Q: What does DFT-r2SCAN give for orthorhombic LaHfSi4C2N5 [Cmc21]?
A: The net magnetic moment is 0.0 μB per atom.